| Crystal | Space group | Case | Method | Remark | Calculated energy gap [eV] | lab value |
|---|---|---|---|---|---|---|
| NiSnO₃ (nickel(II) stannate) | No. 148 | (0001) facet, film thickness 9.2 Å | r2SCAN meta-GGA | doubtful: two programs disagree under PBEsol | 1.01 | - |
| LaAuN | No. 129 | (100) facet, film thickness 3.6 Å | HSE06 hybrid DFT | - | 0.00 | - |
| Ni₃Zn₃Ga | No. 166 | - | PBEsol+DMFT | - | 0.00 | - |
| Mg₃Pd | No. 194 | (112̄0) facet, film thickness 11.5 Å | DFT (PBEsol) | - | 0.00 | - |
| Na2CrO4 | I-42m | (100) surface, 13.8 Å film | HSE12s | - | 4.53 | - |
| SrAuAs | No. 187 | (112̄0) facet, film thickness 8.8 Å | HSE06 hybrid DFT | - | 0.38 | - |
| Ba3Ag5 | - | (110) film, about 9 Å thick | HSE06 hybrid DFT | - | 0.00 | - |
| Sr₃YZn₄ | No. 123 | - | HISS | - | 0.00 | - |
| Hf₃Zr₂S₂Se₈ | No. 8 | - | HSE06+D3(BJ) | - | 1.17 | - |
| HfZr₃VN₅ | No. 107 | - | HSE06 hybrid DFT | not the ground state | 0.00 | - |
| Ba₃MnSb₂O₆ | No. 164 | (101̄0) facet, film thickness 5.0 Å | HSE06 hybrid DFT | - | 0.00 | - |
| Ti₇Nb₃ | No. 12 | (110) facet, film thickness 13.0 Å | HSE06 hybrid DFT | - | 0.00 | bulk Ti7Nb3 (phase not stated): band gap = 0 eV (a metal, no gap) |
| SrIr₂Ge₂ | No. 139 | - | r2SCAN+SOC | - | 0.00 | - |
| wolframite-type scandium orthotantalate | - | (110) facet, film thickness 7.3 Å | DFT-LDA | - | 3.46 | - |
| CaPd2Sn | - | (100) film, about 8 Å thick (on the ordered crystal's own axes), with Pb for the outermost Sn | HISS | - | 0.00 | - |
| Zr₂Ta₂Rh | No. 139 | (110) facet, film thickness 7.0 Å | HSE06 hybrid DFT | - | 0.00 | - |